Computed values

amorphous Ga-Zn oxide (Ga:Zn = 2:1), O atom (bonded to 2 Ga and 1 Zn at 1.85 to 1.95 Å), defect-free, quenched sample 4; r2SCAN with semicore states (remark: such values missed their lab check; a learned potential made the glass); ¹⁷O quadrupole coupling constant (C_Q): 5.87 MHz
amorphous InGaO_x (In/Ga = 1/5), O atom (bonded to 3 Ga; 3.70 Å from the defect) at interstitial H (charge -1; as H on metal; nearest metals Ga at 1.5 Å, In at 2.5 Å, Ga at 2.8 Å, Ga at 2.9 Å and Ga at 3.2 Å); HSE06 on r2SCAN geometries (remark: such values missed their lab check; a learned potential made the glass; usually not the lowest form at this charge); ¹⁷O quadrupole coupling constant (C_Q): 5.64 MHz
amorphous InZnO_x (In/Zn = 2/1), O atom (bonded to 3 In at 2.04 to 2.15 Å), quenched sample no. 6, free of defects; LAK on r2SCAN geometries (remark: such values missed their lab check; a learned potential made the glass); ¹⁷O quadrupole coupling constant (C_Q): 5.58 MHz
amorphous indium gallium zinc oxide with an atomic ratio of In:Ga:Zn = 2:1:3, O atom (bonded to 2 In and 2 Zn at 1.98 to 2.22 Å), quenched sample no. 7, free of defects; r2SCAN with semicore states (remark: such values missed their lab check; a learned potential made the glass); ¹⁷O quadrupole coupling constant (C_Q): -2.84 MHz
amorphous indium gallium zinc oxide with an atomic ratio of In:Ga:Zn = 3:2:1, O atom (bonded to 1 In, 1 Ga and 1 Zn; 2.72 Å from the defect) at an O vacancy (charge 0; the missing O was bonded to 1 In, 2 Ga and 1 Zn; nearest metals In at 1.6 Å, Ga at 1.6 Å, Ga at 2.7 Å, Zn at 3.1 Å and Ga at 3.2 Å); HSE06 on r2SCAN geometries (remark: such values missed their lab check; a learned potential made the glass; the structure isn't a minimum in HSE06); ¹⁷O quadrupole coupling constant (C_Q): 5.94 MHz
amorphous indium gallium zinc oxide with an atomic ratio of In:Ga:Zn = 2:3:1, O atom (bonded to 4 In; 3.00 Å from the defect) at an O vacancy (charge 0; the missing O was bonded to 1 In and 2 Ga; nearest metals Ga at 1.7 Å, Ga at 1.8 Å, In at 2.6 Å, In at 3.2 Å and Zn at 3.5 Å); r²SCAN (remark: such values missed their lab check; a learned potential made the glass); ¹⁷O quadrupole coupling constant (C_Q): 1.39 MHz; electric field gradient asymmetry parameter: 0.42
amorphous InGaO_x (In/Ga = 1/2), O atom (bonded to 1 In and 2 Ga at 1.86 to 2.15 Å), quenched sample no. 5, free of defects; LAK on r2SCAN geometries (remark: such values missed their lab check; a learned potential made the glass; the sign means little, as η is near 1); ¹⁷O quadrupole coupling constant (C_Q): 4.52 MHz
amorphous In-Ga oxide (In:Ga = 2:1), O atom (bonded to 4 In; 3.10 Å from the defect) at an O vacancy holding one H (charge +1; as H on metal; the missing O was bonded to 4 In; nearest metals In at 2.0 Å, In at 2.2 Å, In at 2.3 Å, In at 2.6 Å and In at 3.6 Å); HSE06 on r2SCAN geometries (remark: such values missed their lab check; a learned potential made the glass); ¹⁷O quadrupole coupling constant (C_Q): 2.41 MHz
amorphous indium gallium zinc oxide with an atomic ratio of In:Ga:Zn = 1:4:1, O atom (bonded to 2 In, 1 Ga and 1 Zn at 1.92 to 2.27 Å), quenched sample no. 7, free of defects; LAK on r2SCAN geometries (remark: such values missed their lab check; a learned potential made the glass); ¹⁷O quadrupole coupling constant (C_Q): -3.42 MHz